| Crystal | Symmetry | System | Theory | Remark | Result |
|---|---|---|---|---|---|
| Ga4AlAsSb4 | R3m, No. 160 | - | SevenNet-0 (machine-learned potential) | without LO-TO splitting | highest optical phonon frequency at Γ 285 cm⁻¹ |
| palladium monogermanide (PdGe) | P2_13, No. 198 | - | hybrid DFT (HSE06) | - | frequency of the lowest Γ-point optical mode (negative values denote imaginary frequencies) 58.06 cm⁻¹ |
| Y3Zn2Ga | P4/mmm, No. 123 | - | SevenNet-0 (machine-learned potential) | - | B_0 63 GPa |
| CaCu2Sn2 | C2/m, No. 12 | -0.5% uniaxial deformation along [001] | MACE-MPA-0 (machine-learned potential) | - | frequency of the lowest Γ-point optical mode (negative values denote imaginary frequencies) 80.78 cm⁻¹ |
| KAgPtF6 | P312, No. 149 | - | rev-vdW-DF2 | - | cell volume per atom 17.8 Å3/atom |
| C4F12P2 | P-1 | - | rVV10 | - | Hill shear modulus 5.44 GPa; aggregate Young's modulus Y (VRH) 14.18 GPa; VRH Poisson's ratio 0.303 |
| PtCu2Al4 | Cmmm | - | OFR2 | - | E_f -0.48 eV/atom |
| Sn5Pb4Si3 | P3m1, No. 156 | - | PET-MAD-S 1.6 (machine-learned potential) | - | frequency of the lowest Γ-point optical mode (negative values denote imaginary frequencies) 17.45 cm⁻¹ |
| LaCo2Sn2B | P4/mmm, No. 123 | keeping the LaCo2Ga2B lattice | DFT (PBEsol) | - | frequency of the lowest Γ-point optical mode (negative values denote imaginary frequencies) 37.50 cm⁻¹ |
| MgZn5Te6 | P3m1 | -0.8% biaxial strain in the (10-10) plane | DFT (PBEsol) | - | frequency of the lowest Γ-point optical mode (negative values denote imaginary frequencies) 21.87 cm⁻¹ |
| CaMgPt2Al | I-4m2 | - | hybrid DFT (HSE06) | doubtful: it includes the strain energy of another functional's geometry | E_f -0.98 eV/atom |
| FeIr5 | Cmmm, No. 65 | +1.2% uniaxial deformation along [100] | hybrid DFT (HSE06) | - | cell volume per atom 14.0 Å3/atom |
| Zr2Te3SeCl4 | Cm, No. 8 | - | r²SCAN0 | - | calculated E_g (direct) 2.421 eV |
| Ag2Zn2In2Se3S3 | P1, No. 1 | - | DFT (r2SCAN) | - | mean Se–neighbor distance (4 nearest neighbors) 2.596 Å |
| Mg2Al2S2Se3 | P-3m1, No. 164 | -3% uniaxial deformation along [1-100] | HSE06+D3 | - | avg. transverse strain ε_T 0.747 % |
| Al7NAs6 | R3 | - | PET-OMat-S (machine-learned potential) | - | C44 38.52 GPa; VRH Poisson's ratio 0.261; Vickers hardness (empirical model) 6.562 GPa; longitudinal wave speed c_L in a polycrystal 6.037 km/s; transverse acoustic velocity v_T in polycrystalline form 3.432 km/s; Debye characteristic temperature from elastic data 411.9 K |
| Au2Ag8InSb | C2/m, No. 12 | - | HSE03 | - | calculated bandgap energy 0.00 eV |
| MgSnSe2 | R-3m, No. 166 | at 2 GPa | SevenNet-0 (machine-learned potential) | - | frequency of the lowest Γ-point optical mode (negative values denote imaginary frequencies) 44.75 cm⁻¹ |
| Sr2CN2BrI | Cm, No. 8 | - | DFT (r2SCAN) | without LO-TO splitting | highest optical phonon frequency at Γ 2027 cm⁻¹ |
| FeCu4S4 | I-42m, No. 121 | +1% uniaxial deformation along [001] | MACE-MPA-0 (machine-learned potential) | - | energy relative to the unstrained structure 0.321 meV/atom; uniaxial stress (+ tensile, − compressive) 0.620 GPa |
| LaPdZnGa2 | F222, No. 22 | - | DFT-LDA | - | mean density of states in a window of roughly ±0.4 eV centred on E_F 0.638 states/eV per atom |
| SrMg6Al2 | P4/mmm, No. 123 | - | DFT (PBEsol) | without LO-TO splitting | highest optical phonon frequency at Γ 332 cm⁻¹ |
| MnIr2Ga | P4/mmm, No. 123 | - | hybrid DFT (HSE06) | - | E_f -0.54 eV/atom |
| MgNi2In | P4/mmm, No. 123 | - | DFT (PBEsol) | - | mean density of states in a window of roughly ±0.2 eV centred on E_F 0.593 states/eV per atom; Fermi velocity averaged over the Fermi surface 4.931 10⁵ m/s; Hill shear modulus 43.19 GPa; aggregate Young's modulus Y (VRH) 115.8 GPa; direction-averaged Drude plasma frequency 6.096 eV; basal-plane Drude plasma energy ħω_p 5.910 eV |